Simulation summary

1. NiCuAg$_2$ intermetallic (space group C2/m): GGA-PBEsol lattice constant a 4.705 angstrom, unit-cell edge length b 2.723 angstrom, c-axis length 8.789 angstrom, crystallographic density D$_x$ 10.13 g cm⁻³, mean nearest-neighbour distance 2.664 angstrom, average bond length from Cu to its 12 closest atoms 2.703 angstrom
2. Pd2PtSn (space group P4/mmm), -1.5% biaxial strain in the (001) plane: r²SCAN (remark: without LO-TO splitting) highest optical phonon frequency at Γ 206 cm^-1
3. RbSrCaO6I (space group R3), at 5 GPa: r²SCAN ΔV/V$_0$ -6.750 %
4. Ge$_4$S$_3$Te (space group C2/m): rSCAN calculated band gap E$_g$ 0.29 eV
5. CdY$_3$C (cadmium yttrium carbide) (space group Pm$\bar{3}$m): r2SCAN+SOC (remark: doubtful: the average over energy may be far from the value at the Fermi level itself, and can even change the other way) density of electronic states g(E) within roughly 0.2 eV on either side of the Fermi level 1.304 states/eV per atom
6. MgHg$_2$S$_3$ (magnesium mercury sulfide) (space group Cc), under uniaxial strain of +3.6% in the [010] direction: r²SCAN strain-induced change in total energy 4.621 meV per atom, stress along the uniaxial loading direction (positive for tension) 1.674 GPa
7. Sn2GeSiO6 (space group R3): optB86b-vdW calculated band gap E$_g$ 1.93 eV
8. InGaAl2Sb4 (space group P-4m2, No. 115): DD-PBE0 calculated band gap E$_g$ 0.72 eV
9. ditungsten nitride (W$_2$N) (space group P6$_3$/mmc): WC density of electronic states g(E) within roughly 0.2 eV on either side of the Fermi level 0.632 states/eV per atom
10. BaNaMg$_2$In$_2$ intermetallic (space group P$\bar{3}$m1): PET-OMat-S (machine-learned potential) (remark: without LO-TO splitting) highest optical phonon frequency at Γ 213 cm^-1
11. Si$_4$GeSn$_3$ (space group Pmm2), pressurized to 0.5 GPa: GGA-PBEsol density of electronic states g(E) within roughly 0.2 eV on either side of the Fermi level 0.050 states/eV per atom
12. MgSc$_2$B$_6$ (magnesium scandium boride) (space group P6/mmm): PET-MAD-S 1.6 (machine-learned potential) K$_0$ 151 GPa